Computed values

| Crystal | System | Method | Remark | Result |
|---|---|---|---|---|
| oxidative addition Mo(CH2CHCHCH2)2(g) + H2O(g) → MoH(CH2CHCHCH2)2(OH)(g) | - | PW6B95-D3(BJ)//ωB97X-D3(BJ) | the same calculation in ωB97M-V missed its lab check on activation energies | 298 K activation enthalpy for the singlet channel measured from the separated-reactant asymptote 55.2 kJ/mol |
| oxidative addition Ni(CO)3(g) + HF(g) → NiHF(CO)3(g) | - | PW6B95-D3(BJ)//ωB97X-D3(BJ) | the same calculation in ωB97M-V missed its lab check on activation energies | 298 K activation enthalpy for the singlet channel measured from the separated-reactant asymptote 162.4 kJ/mol |
| the gas-phase ligand exchange SiH2I2 + SiH2I2 → SiHI3 + SiH3I | - | CCSD(T)//ωB97X-D3(BJ) | not checked against measurements; its basis overbinds saddles with such heavy atoms, so the barrier is probably too low | 298 K activation enthalpy for the singlet channel measured from the separated-reactant asymptote 170.0 kJ/mol |
| gas-phase reaction MoCp2 + Si(OH)(NH2)3 → MoH(OSi(NH2)3)Cp2 | second reactant: a molecular model of a silanol on nitride; surface modeled: silicon nitride | PBE0-D3(BJ)//ωB97X-D3(BJ) | not checked against measurements | H(TS) − H(separated reactants) at 298 K on the triplet (S = 1) surface 109.2 kJ/mol |
| gas-phase protolysis SiH(N(CH3)2)3 + N2H4 → SiH(N(CH3)2)2(NHNH2) + HN(CH3)2 | - | r²SCAN-D4//ωB97X-D3(BJ) | the same calculation in ωB97M-V missed its lab check on activation energies | 298 K activation enthalpy for the singlet channel measured from the separated-reactant asymptote 88.9 kJ/mol |
| gas-phase abstraction from IrCl(CO)3 by SiCl3 to form Ir(CO)3 and SiCl4 | - | ωB97M-V//ωB97X-D3(BJ) | this method missed its lab check on activation energies; strong spin-orbit coupling is left out | activation enthalpy at 298 K relative to the separated reactants on the doublet surface -60.2 kJ/mol |
| gas-phase abstraction reaction between Co(acac)2 and oxygen atoms producing Co(CH3C(O)CHC(CH2)O)(acac) plus OH | acac: acetylacetonate | PW6B95-D3(BJ)//ωB97X-D3(BJ) | the same calculation in ωB97M-V missed its lab check on activation energies | activation enthalpy at 298 K (from separated reactants, sextet path) 7.7 kJ/mol |
| protolytic elimination of C2H6 from Ga(C2H5)3 + CH3CH2OH to form Ga(CH3CH2O)(C2H5)2 in the gas phase | - | PW6B95-D3(BJ)//ωB97X-D3(BJ) | the same calculation in ωB97M-V missed its lab check on activation energies | 298 K activation enthalpy for the singlet channel measured from the separated-reactant asymptote 27.9 kJ/mol |
| gas-phase reaction WCl5 + cyclo[OSiH2OSiH2OSiH2OSiH2] → W(OSiH2OSiH2OSiH2OSiH2Cl)Cl4 | second reactant: a molecular model of a siloxane ring of four Si; surface modeled: silica | PBE0-D3(BJ)//ωB97X-D3(BJ) (ωB97X-V for some structures) | not checked against measurements; strong spin-orbit coupling is left out | activation enthalpy at 298 K relative to the separated reactants on the doublet surface 23.0 kJ/mol |
| gas-phase abstraction from SiH(CH3)3 by CH3 to form Si(CH3)3 and CH4 | - | r²SCAN-D4//ωB97X-D3(BJ) | the same calculation in ωB97M-V missed its lab check on activation energies | activation enthalpy at 298 K relative to the separated reactants on the doublet surface 24.7 kJ/mol |
| protolytic elimination of CH3OH from Ta(CH3O)5 + HCl to form Ta(CH3O)4Cl in the gas phase | - | PW6B95-D3(BJ)//ωB97X-D3(BJ) | the same calculation in ωB97M-V missed its lab check on activation energies | 298 K activation enthalpy for the singlet channel measured from the separated-reactant asymptote -24.7 kJ/mol |
| gas-phase ligand exchange between GaHF2 and SiH4 to form GaH2F and SiH3F | - | PBE0-D3(BJ)//ωB97X-D3(BJ) | not checked against measurements | 298 K activation enthalpy for the singlet channel measured from the separated-reactant asymptote 16.5 kJ/mol |
| gas-phase abstraction Rh(C2H4)2(acac) + F → Rh(CH3C(O)CHC(CH2)O)(C2H4)2 + HF | acac: acetylacetonate | r²SCAN-D4//ωB97X-D3(BJ) | the same calculation in ωB97M-V missed its lab check on activation energies | activation enthalpy at 298 K relative to the separated reactants on the doublet surface -147.4 kJ/mol |
| oxidative addition RhH(CO)3(g) + Si2H6(g) → RhH(SiH3)2(CO)3(g) | - | PBE0-D3(BJ)//ωB97X-D3(BJ) | the same calculation in ωB97M-V missed its lab check on activation energies | 298 K activation enthalpy for the singlet channel measured from the separated-reactant asymptote 11.8 kJ/mol |
| gas-phase ligand exchange between WH2(O)F2 and SiH4 to form WH3(O)F and SiH3F | - | CCSD(T)//ωB97X-D3(BJ) (ωB97X-V for some structures) | not checked against measurements; its basis overbinds saddles with such heavy atoms, so the barrier is probably too low | 298 K activation enthalpy for the singlet channel measured from the separated-reactant asymptote 34.8 kJ/mol |
| gas-phase reaction Hf(CH3O)(MeCp)2(CH3) + HOSiH2OSiH2OH → Hf(OSiH2OSiH2OH)(MeCp)2(CH3) + CH3OH | path: proton relay through the neighboring OH; second reactant: a molecular model of a pair of neighbouring silanols; surface modeled: silica | ωB97M-V//ωB97X-D3(BJ) | not checked against measurements; the direct proton transfer may be lower | 298 K activation enthalpy for the singlet channel measured from the separated-reactant asymptote -10.7 kJ/mol |
| protonolysis channel of the gas-phase In(CH3)3 + HN(CH3)2 reaction leading to In(N(CH3)2)(CH3)2 + CH4 | - | PBE0-D3(BJ)//ωB97X-D3(BJ) | the same calculation in ωB97M-V missed its lab check on activation energies | 298 K activation enthalpy for the singlet channel measured from the separated-reactant asymptote 48.9 kJ/mol |
| protolytic elimination of HF from SiF4 + CH3SH to form SiF3SCH3 in the gas phase | - | PW6B95-D3(BJ)//ωB97X-D3(BJ) | the same calculation in ωB97M-V missed its lab check on activation energies | 298 K activation enthalpy for the singlet channel measured from the separated-reactant asymptote 146.3 kJ/mol |
| gas-phase protolysis RuCp2 + CH3CH2OH → Ru(CH3CH2O)Cp + CpH | - | PW6B95-D3(BJ)//ωB97X-D3(BJ) | the same calculation in ωB97M-V missed its lab check on activation energies; the saddle lies below the separated products | 298 K activation enthalpy for the singlet channel measured from the separated-reactant asymptote 205.8 kJ/mol |
| protolytic elimination of HBr from MoBr4 + H2O2 to form Mo(OOH)Br3 in the gas phase | - | PW6B95-D3(BJ)//ωB97X-D3(BJ) | the same calculation in ωB97M-V missed its lab check on activation energies | H(TS) − H(separated reactants) at 298 K on the triplet (S = 1) surface 16.0 kJ/mol |
| oxidative addition Ir(CH2CHCH2)(CO)2(g) + SiH4(g) → IrH(CH2CHCH2)(SiH3)(CO)2(g) | - | CCSD(T)//ωB97X-D3(BJ) | the same calculation in ωB97M-V missed its lab check on activation energies; its basis overbinds saddles with such heavy atoms, so the barrier is probably too low | 298 K activation enthalpy for the singlet channel measured from the separated-reactant asymptote 0.6 kJ/mol |
| vapor-phase oxidative addition Ir(Me-amd)(CO)2 + CH3CH2I ⟶ Ir(Me-amd)(C2H5)I(CO)2 | Me-amd: N,N'-dimethylacetamidinate | ωB97M-V//ωB97X-D3(BJ) | this method missed its lab check on activation energies; backside and radical paths weren't searched | 298 K activation enthalpy for the singlet channel measured from the separated-reactant asymptote 163.0 kJ/mol |
| protolytic elimination of CH4 from AlH(CH3)I + HI to form AlHI2 in the gas phase | - | r²SCAN-D4//ωB97X-D3(BJ) | the same calculation in ωB97M-V missed its lab check on activation energies | 298 K activation enthalpy for the singlet channel measured from the separated-reactant asymptote -4.7 kJ/mol |
| gas-phase ligand exchange between In(CH3)3 and SiF4 to form In(CH3)2F and SiF3CH3 | - | ωB97M-V//ωB97X-D3(BJ) | not checked against measurements | 298 K activation enthalpy for the singlet channel measured from the separated-reactant asymptote 55.1 kJ/mol |